vdW-DF-cx gives Ba2Sn3O8 (C2/m) a hole effective mass mh* harmonically averaged over directions of 2.135 m_e.
LDA gives Ba2Au (No. 38) (remark: doubtful: it includes the strain energy of another functional's geometry) a formation energy of -0.41 eV atom⁻¹.
LDA predicts that LuAuSSe (No. 166) has a hole effective mass mh* harmonically averaged over directions of 0.793 m_e.
optB88-vdW gives Mo2Si3C5 (No. 160) a N(E) within ~0.2 eV of EF of 0.338 states/eV per atom.
HISS gives BaLa2O2 (No. 139) an atomic volume of 34.8 Å^3/atom.
HSE06 gives Ga6Sb3Se2S (No. 12) a formation energy of -0.13 eV atom⁻¹.
MACE-MPA-0 (machine-learned potential) predicts that Rb2K2OBr2 (No. 139) (remark: without LO-TO splitting) has a highest-frequency Γ mode without LO–TO splitting of 276 cm⁻¹.
PBEsol predicts that RbScSe2 (No. 166) has a formation energy of -1.60 eV atom⁻¹.
rev-vdW-DF2 predicts that Ca2AgAl7 (No. 115) has a formation energy of -0.27 eV atom⁻¹.
PBEsol gives NiSn2 (No. 140) a bulk elastic modulus of 101 GPa.
rSCAN predicts that MgIn2GeN4 (Pm) has an atomic volume of 13.8 Å^3/atom.
rVV10 predicts that NbWS4 (P2/m) has a formation energy of -0.88 eV atom⁻¹.
LDA gives ordered ZnS0.25Se0.25Te0.5 (No. 160) an atomic volume of 24.2 Å^3/atom.
LDA gives Ca2BN2Br (No. 166) an atomic volume of 17.4 Å^3/atom.
PBEsol predicts that Na2Li2CaP2 (No. 166) has a formation energy of -0.69 eV atom⁻¹.
RPA@PBEsol predicts that TiNbMoCo (No. 216) (remark: doubtful: it includes the strain energy of another functional's geometry) has a formation energy of -0.15 eV atom⁻¹.
rSCAN gives BeCdSn2As4 (I-4) (remark: doubtful: it includes the strain energy of another functional's geometry) a formation energy of -0.21 eV atom⁻¹.
PET-OMat-S (machine-learned potential) gives ZrAg5 (No. 65) a lowest ω_opt(Γ) (< 0 if imaginary) of 80.32 cm⁻¹.
PBEsol predicts that MgBeSbH (No. 156) has a formation energy of -0.08 eV atom⁻¹.
r²SCAN+rVV10 predicts that Pb2BiNbO6 (No. 146) has a lowest ω_opt(Γ) (< 0 if imaginary) of 72.86 cm⁻¹.
r2SCAN predicts that Ti2FeH2 (No. 139) has a formation energy of -0.36 eV atom⁻¹.
LDA gives BaO4 (No. 15) a formation energy of -1.47 eV atom⁻¹.
HSE06 gives Ga4AlSb2As3 (R3m) (remark: doubtful: the gap is so narrow that the bands may be inverted) a hole effective mass mh* harmonically averaged over directions of 0.094 m_e.
PET-OMAD-S (machine-learned potential) gives ordered BaLaAs0.5P0.5 (No. 74) a GH of 17.66 GPa, a Hill Young's modulus EH of 45.60 GPa, a Poisson's ratio (Voigt–Reuss–Hill average) of 0.291, a polycrystalline longitudinal sound velocity of 3.190 km/s, a vt (polycrystal) of 1.733 km/s and a θD^el of 183.3 K.
LDA gives TiCr2 (No. 227) (remark: without LO-TO splitting) a highest-frequency Γ mode without LO–TO splitting of 443 cm⁻¹.
LDA predicts that MgZrIrIn (No. 216) has a hole effective mass mh* harmonically averaged over directions of 0.557 m_e.
PBEsol+DMFT predicts that HfRh2Ga (No. 139) has a maximum dynamically screened moment of a d shell in the paramagnetic state of 0.000 μB, a maximum equal-time d-shell moment of 1.204 μB and a quasiparticle mass enhancement factor m*/mb of 1.055.
SevenNet-l3i5 (machine-learned potential) predicts that NiPdAu2Sn8 (No. 139) has an atomic volume of 24.3 Å^3/atom.
rev-vdW-DF2 gives Ta10CoIr (No. 12) (remark: doubtful: it includes the strain energy of another functional's geometry) an E_mix (ref. Ta5Ir and Ta5Co, both Cmmm) of 3.658 meV/atom.
r²SCAN+rVV10+SOC predicts that Pb7SnTe8 (Fm-3m) has an atomic volume of 33.7 Å^3/atom.
HSE06 gives LiHgBiF6 (No. 143) (uniaxial strain ε = +1% along [0001]) a computed Eg^dir of 5.502 eV.
AM05 predicts that BaZnPH (P3m1) has a formation energy of -0.74 eV atom⁻¹.